{"formula": "La2FeAlO6", "sg": "C2/m", "xc": "SCAN", "net magnetic moment [μB/atom]": 0.5}
{"formula": "Mg3Zn4O7", "sg": "R3m", "case": "14% unlike-species pairs, R3m ordering", "xc": "PBE+D3", "computed band gap [eV]": 1.3}